Simulation summary

formula, symmetry, case, method, average nearest-neighbor distance [Å], distance between the top and bottom atomic planes of the slab [Å], closest atom–atom distance [Å]
RuNiSi4 (ruthenium nickel silicide), #12, "(100)-oriented surface, 12.4 Å film", PBEsol, 2.321, 10.75, 2.282